First-principles data

* SnPb5Te6 [C2/m]: GFN1-xTB (tight binding) shear modulus (Hill average) 51.95 GPa, Young's modulus (Hill average) 132.4 GPa, Poisson's ratio (Hill average) 0.274, longitudinal speed of sound in a polycrystal 4.283 km/s, transverse speed of sound in a polycrystal 2.389 km/s, elastic Debye temperature 257.2 K